Ca₂TaPt₃Ge₄ [C222], substitutional Sb on the Ge site (site 3 of 3), 1 in every 12 substituted
functional: r²SCAN
substitution energy: 0.20 eV